r²SCAN gives Ca1 Rh3 Si1 Zn1 (No. 187) a wavelength at the reflectance minimum of 600 nm and a R at the reflectance dip of 61 %. r²SCAN predicts that C2 Ge2 Ta3 Ti1 (No. 156) has a wavelength at the reflectance minimum of 410 nm and a R at the reflectance dip of 44 %. r²SCAN predicts that Ir1 O1 Sc3 (No. 63) has a wavelength at the reflectance minimum of 460 nm and a R at the reflectance dip of 34 %. r²SCAN gives Hf1 La1 Rh1 (No. 129) a wavelength at the reflectance minimum of 550 nm and a R at the reflectance dip of 46 %. r²SCAN predicts that Na2MgRhO4 (P2/m) has a wavelength at the reflectance minimum of 560 nm and a R at the reflectance dip of 13 %. r²SCAN predicts that Y4NiAg3 (P4/mmm) has a wavelength at the reflectance minimum of 390 nm and a R at the reflectance dip of 29 %. r²SCAN predicts that Ag1 La1 Si1 (No. 71) has a wavelength at the reflectance minimum of 400 nm and a R at the reflectance dip of 35 %. r²SCAN gives Sr5Ir2Zn5 (C2/m) a wavelength at the reflectance minimum of 480 nm and a R at the reflectance dip of 45 %. r²SCAN gives Al2 Au2 Sc1 (No. 139) a wavelength at the reflectance minimum of 570 nm and a R at the reflectance dip of 54 %. r²SCAN gives Rh1 Sc3 Te2 Zr3 (No. 189) a wavelength at the reflectance minimum of 480 nm and a R at the reflectance dip of 40 %. r²SCAN gives Y2NbIr4Ge3 (P-4m2) a wavelength at the reflectance minimum of 580 nm and a R at the reflectance dip of 43 %. r²SCAN predicts that Ga1 V8 (No. 69) has a wavelength at the reflectance minimum of 500 nm and a R at the reflectance dip of 52 %. r²SCAN predicts that Ca2 Zn3 (No. 71) has a wavelength at the reflectance minimum of 410 nm and a R at the reflectance dip of 49 %. r²SCAN predicts that SrAlGe (P63/mmc) has a wavelength at the reflectance minimum of 670 nm and a R at the reflectance dip of 38 %. r²SCAN gives Ru2 Y1 Zr1 (No. 123) a wavelength at the reflectance minimum of 470 nm and a R at the reflectance dip of 41 %. r²SCAN predicts that Sc4Ni2RhAu (R-3m) has a wavelength at the reflectance minimum of 480 nm and a R at the reflectance dip of 31 %. r²SCAN gives BaNi2Al5 (Immm) a wavelength at the reflectance minimum of 610 nm and a R at the reflectance dip of 46 %. r²SCAN predicts that C1 Mn1 Ru2 Sc1 (No. 123) has a wavelength at the reflectance minimum of 440 nm and a R at the reflectance dip of 48 %. r²SCAN gives Hf2 Mg1 Pt2 (No. 127) a wavelength at the reflectance minimum of 420 nm and a R at the reflectance dip of 44 %. r²SCAN gives Mg1 Sc2 Y3 (No. 123) a wavelength at the reflectance minimum of 630 nm and a R at the reflectance dip of 46 %. r²SCAN gives BaYPt (P4/nmm) a wavelength at the reflectance minimum of 410 nm and a R at the reflectance dip of 33 %. r²SCAN gives Al3 Nb3 Ni1 Si2 (No. 189) a wavelength at the reflectance minimum of 560 nm and a R at the reflectance dip of 41 %. r²SCAN+rVV10 predicts that Ba2 Rh1 Sb1 (No. 38) has a wavelength at the reflectance minimum of 410 nm and a R at the reflectance dip of 33 %. r²SCAN gives Y2Ti2Ge2N (I4/mmm) a wavelength at the reflectance minimum of 420 nm and a R at the reflectance dip of 39 %. r²SCAN gives C1 V3 Zn3 (No. 227) a wavelength at the reflectance minimum of 530 nm and a R at the reflectance dip of 47 %. r²SCAN predicts that Co2 Fe3 Ti4 (No. 164) has a wavelength at the reflectance minimum of 580 nm and a R at the reflectance dip of 50 %. r²SCAN gives Fe1 Rh4 Ti5 (No. 123) a wavelength at the reflectance minimum of 510 nm and a R at the reflectance dip of 45 %. r²SCAN gives ordered Mg0.1875Zn0.8125 (No. 38) a wavelength at the reflectance minimum of 480 nm and a R at the reflectance dip of 80 %. r²SCAN+rVV10 gives As5 Au1 La6 (No. 12) a wavelength at the reflectance minimum of 470 nm and a R at the reflectance dip of 31 %. r²SCAN+rVV10 gives Ba2 Cu1 P2 (No. 12) a wavelength at the reflectance minimum of 530 nm and a R at the reflectance dip of 35 %. r²SCAN predicts that Ba2 Ge1 Ir1 Pt1 (No. 129) has a wavelength at the reflectance minimum of 480 nm and a R at the reflectance dip of 33 %. r²SCAN gives Ga1 Pd1 Rh2 Sc4 (No. 166) a wavelength at the reflectance minimum of 460 nm and a R at the reflectance dip of 31 %.